1. BuSH adsorbed on amorphous HfO2 with 6.7 OH per nm², coverage 0.84 per nm², intact: r²SCAN+rVV10 (remark: one small patch, and a learned potential made the glass) adsorbate charge state from Bader charge analysis (net charge, electron gain negative) 0.03 e, shift in the local vacuum level above the surface upon adsorption -0.09 eV